Calculated properties

compound	symmetry	method	result
Li4Sn	#166	derived from the RPA on formation and cohesion (on PBEsol's orbitals)	formation energy per lithium atom in the random phase approximation -0.48 eV
B2HfO6Zn	#146	DFT-PBE	E_form -2.48 eV per atom